First-principles data

At the GW (G0W0@r2SCAN) level, B2P2O7F2 (R-3) shows a computed energy band gap of 11.3 eV.